Simulation summary

| Formula | Symmetry | System | Theory | Remark | Result |
|---|---|---|---|---|---|
| 4H-SiC:V (P63mc, [V] = 1.3×10²¹ cm⁻³, 2.78% of C sites) | - | periodic array of neutral dopants, site beside 4 Si (hexagonal), at the undoped r2SCAN lattice, site symmetry m, no spin-orbit coupling | TASK on r2SCAN geometries | not checked against measurements; another form is close in energy, and other methods may prefer it | computed lowest majority-spin in-gap impurity band centre, E − E_VBM 0.35 eV; computed bottom of the lowest majority-spin impurity band in the gap, above the valence band edge 0.27 eV; computed E_top − E_VBM of the lowest majority-spin in-gap impurity band 0.44 eV; occupancy of the lowest majority-spin impurity band in the band gap 100 %; V weight of the lowest majority-spin impurity band in the band gap 49 %; V-neighbor fraction of the lowest majority-spin IB in the gap 18 % |
| AlN (aluminium nitride) | - | Ga_Al–Ga_Al center, charge 0, atom: N with 2 Al at 1.87 Å and 2 Ga at 1.94 to 1.95 Å, 1.9 Å from the defect | HSE06 ΔSCF on r2SCAN geometries | such values missed their lab check | N 1s binding energy shift with respect to the pristine bulk 0.11 eV |
| SiH2CH3* dissociation to CH3* and SiH2* on the mixed Ni/Si termination of NiSi(010) (b < a < c setting) | - | - | r2SCAN+rVV10//rev-vdW-DF2 | the same calculation in rev-vdW-DF2 missed its lab check; a bond is so stretched that an adsorbate may be little more than its pieces | barrier height from the adsorbed reactant to the transition state 0.84 eV |
| gas-phase protolysis WH2Cp2 + CH3SH → WH(CH3S)Cp2 + H2 | - | - | ωB97X-D3(BJ) | - | interatomic distance R(W-S) of the newly created bond in the first product 2.44 angstrom; Mayer bond order of the first product's new tungsten–sulfur bond 0.99; Hirshfeld charge q(W) in the first product 0.24 e; interatomic distance for the second product's new H-H bond 0.76 angstrom; MBO(H–H) for the new bond in product 2 1.00 |
| Ge (germanium) | - | Na_Ge, charge -3, Na relaxed off the site, like an interstitial beside a vacancy | GGA-PBEsol | from a small supercell, whose images affect the defect strongly; the host's gap nearly or wholly closes in this functional; rough, as an atom is too loosely held to be harmonic; sensitive to a small gap between the defect's levels | k_stretch(Na–Ge) for the Ge closest to Na among those adjacent to it or to its initial site 2.4 eV/Å²; Na–Ge stretching force constant for the 2nd nearest Ge atom among the neighbors of Na and of its initial site 2.7 eV/Å²; Na–Ge stretching force constant for the 3rd to 4th nearest Ge among the neighbors of Na and of its initial site 2.1 eV/Å²; k_stretch(Na–Ge) for the 5th–6th closest Ge to Na among those adjacent to it or to its initial site 0.7 eV/Å²; radial force constant for the 7th shortest Na–Ge contact (counting Ge atoms neighbouring Na or its unrelaxed site) 0.6 eV/Å² |
| initially bare rutile GeO2(110), after replacing 3.7 O per nm² by S | - | reaction O(surface) + H2S(g) → S(surface) + H2O(g), 1.07 nm² cell | HSE06//r2SCAN+rVV10 | not checked against measurements; a rebuilt layer, which a real surface needn't reach; sensitive to the slab's thickness | coverage-averaged reaction energy, 0 → this coverage 0.09 eV; mean reaction energy between 2.8 nm⁻² and this coverage 0.05 eV |
| adsorbate-free Pt (111) facet | - | surface Pt atom (bonded to 9 Pt, and to F of the adsorbate; 0.1 Å above the adsorbate-free surface's top heavy atom) beside adsorbed atomic F, coverage 0.94 per nm² | r2SCAN ΔSCF on r2SCAN+rVV10 geometries | its lab check passed, but had no case like this | Pt 4f7/2 BE (vs. EF, one-point calibration to experiment) 71.52 eV; binding energy offset of the platinum 4f7/2 photoemission peak from the substrate's own peak 0.46 eV; ΔBE_initial(Pt 4f7/2) vs. substrate peak 0.36 eV; Pt 4f7/2 final-state shift vs. the substrate line 0.10 eV |
| MoN (molybdenum mononitride) | Pnma, no. 62 | vacancy-mediated migration of Ge, on Mo's site, paired with a vacancy of Mo, axes b < c < a | r²SCAN | not checked against measurements; the perfect host can distort, which makes this less sure; a structure wasn't relaxed in its final electronic state | solute–vacancy binding energy (positive = attractive) 1.10 eV |
| P6_3mc ZnO with a substitutional Ta_Zn concentration of 5.9×10²⁰ cm⁻³ (1.39% of Zn sites) | - | periodic array of neutral dopants, at the undoped r2SCAN lattice, site symmetry 3m | r²SCAN | not checked against measurements; another form is close in energy, and other methods may prefer it | Δc/c upon cell relaxation 1.027 %; strain ⊥ c expected on cell optimisation -0.042 %; dopant lattice expansion coefficient β = (Δa/a)/N 5.35 Å3; computed Eg(strained) − Eg(unstrained) for the dopant-induced lattice strain alone -0.027 eV |
| RuO2 (ruthenium oxide) | P42/mnm, no. 136 | F hopping between interstitial positions, in the slowest direction, within the (001) plane | r2SCAN + harmonic transition-state theory | not checked against measurements; run without spin, though r2SCAN would give the crystal moments; one saddle of the network is mostly a move of host atoms, with an assumed prefactor; an unconverged hop may be higher; a lower path may have been missed; most of the impurity would be trapped at vacancies, so a measured diffusivity would be lower | log₁₀[D(100 °C)/(m² s⁻¹)] -18.1; log₁₀[D(400 °C)/(m² s⁻¹)] -13.6; log₁₀[D(800 °C)/(m² s⁻¹)] -11.5; activation energy for diffusion from the Arrhenius slope at 400 °C 0.75 eV; log10 of the diffusion pre-exponential factor D0 (m²/s) at 400 °C -8.0 |
| bare (110)-oriented Mo | - | band of the antisymmetric deformation of CH3 bonded to three Mo (mixed with the umbrella of CH3 bonded to three Mo; the lower in wavenumber of 2 such; one mode per cell) at the reacting site after the step AlMe2(OiPr) → AlMe(OiPr)* + Me*, 1.1 nm² cell | GGA-PBEsol | not checked against measurements; the product may have lower forms | out-of-plane IR intensity per cell 11 km/mol |
| amorphous multicomponent oxide with In, Ga and Zn cations in a mole ratio of 2:1:2 | - | O atom (neighbours Zn at 1.93 Å (which has 4 O), In at 2.09 Å (5 O), In at 2.09 Å (5 O), In at 2.41 Å (6 O)), defect-free, quenched sample 2, 1 eV broadening, energy scale calibrated to ZnO's measured peak | r2SCAN with half a core hole | not checked against measurements; a learned potential made the glass | O K-edge absorption cross section at the 1st of 4 peaks 0.74 Mb; O K-edge XAS peak cross-section (peak 2 of 4) 0.81 Mb; absolute height of the 3rd of 4 oxygen K-edge absorption peaks 0.98 Mb; peak absorption cross section σ_peak at the oxygen K edge (4th peak out of 4) 0.55 Mb |
| step SiH4* + Br* -> SiH3* + HBr* over Sc/Si-terminated ScSi(010), axes c < a < b | - | - | optB88-vdW//rev-vdW-DF2 | not checked against measurements | ΔE_rxn (species adsorbed separately) 2.39 eV |
| β-ZrF4(100) with one added ZrF4 unit | - | reaction Zr(N2H4)* + N2H4(g) → Zr(N2H4)2* at the added Zr atom (originally bonded to 6 F), 1.54 nm² cell | r2SCAN+rVV10 | not checked against measurements; a state may be metastable | ligand-uptake reaction energy -1.44 eV |
| CH3CH2I* → CH2CH2I* + H* on Ru(0001) precovered with 9.8 O/nm² | - | 1.02 nm² cell | RPBE//rev-vdW-DF2 | the barrier may be too high, as the path starts above the reactants' lowest state | barrier height from the adsorbed reactant to the transition state 1.68 eV; reverse barrier referenced to the products adsorbed separately 0.51 eV |
| tetragonal (P42/nmc) ZrO2 with Na on 6.25% of the cation sites and compensating vacancies on 4.69% of the O sites | - | stress-free, one quasi-random Zr30Na2O61 cell | r2SCAN+rVV10 | - | mean Z* of Na 1.12 e; mean Z* of Zr 5.36 e; mean Z* of O -2.67 e |
| Al | Fm-3m | dissolved Na | PBEsol on r2SCAN geometries | the same calculation in r2SCAN missed its lab check on differences between solutes | equilibrium vacancy-mechanism diffusion activation energy Q, measured from its lowest-energy site 1.22 eV |
| the reaction Al(CH3)2Cl* → Al(CH3)2* + Cl* on Al/Sc-terminated Al3Sc(111) precovered with 7.7 Br per nm² | - | 1.16 nm² cell | harmonic transition-state theory on RPBE//rev-vdW-DF2 | the saddle has no imaginary mode on a rigid slab; the saddle is mainly another motion than the bond's breaking; may be too fast, as any rise to the separated fragments isn't counted; the reactant is unbound in this method, so this means little | log10 of the forward rate coefficient in s⁻¹ at 200 °C -6.9; log10 of the forward rate coefficient in s⁻¹ at 300 °C -3.8; log10 of the forward rate coefficient in s⁻¹ at 400 °C -1.7 |
| intermediate of the gas-phase silylation Pt(CH3)2(cod) + SiHCl3 → Pt(SiCl3)(CH3)(cod) + CH4 | - | singlet, whose only reacting bonds are the old Pt-C and the new Pt-Si; cod: 1,5-cyclooctadiene | r2SCAN-D4//ωB97X-D3(BJ) | not checked against measurements | relative enthalpy at 298 K (vs. separated reactants) -16.6 kJ/mol |
| amorphous ternary oxide containing gallium and zinc in a mole ratio of 1 to 2 | - | O atom (neighbours Ga at 1.83 Å (which has 4 O), Ga at 1.99 Å (5 O), Zn at 2.05 Å (4 O), Zn at 2.43 Å (5 O)), defect-free, quenched sample 6 | r²SCAN | not checked against measurements; a learned potential made the glass | O 1s BE shift (initial state only) vs. mean O BE of the defect-free film -0.14 eV |
| hexagonal lanthanum(III) oxide | P-3m1, no. 164 | Hf_La–H_i center, charge +2, C1 symmetry, local vibrational mode: the highest of 3 found about its light atoms, mainly a stretch of O-H | PBEsol at r2SCAN's lattice | rough, as the stretch pulls hard on its neighbours | harmonic vibrational frequency 2897 cm-1 |
| encounter complex in the gas-phase protolytic reaction of WOF4 with CH3SH yielding WO(CH3S)F3 and HF | - | singlet | ωB97X-D3(BJ) | - | distance between the H and F atoms that become bonded in the reaction 2.83 angstrom; Mayer bond order for the hydrogen–fluorine bond established in the course of the reaction 0.00 |
| GaP | F-43m | interstitial Cu at the coherent twin boundary on (111), a rotation twin, charge +1 | r2SCAN (VASP) | not checked against measurements; uncertain by about 0.005 eV from the potential step across the fault | minimum segregation energy over sites in the planar fault, for the side of the polar fault on which the defect has the lower energy, negative if bound to the fault -0.017 eV |
| isolated Re adatom on F-passivated Si(111) with one F per top-layer Si atom | - | - | GGA-PBEsol | the same calculation in r2SCAN+rVV10 missed its lab check on metal adatoms; the adatom is metastable, as it's lower once it enters or rearranges the surface; an idealized termination | energy of adsorption from the free atom (negative for stable adsorption) -5.041 eV |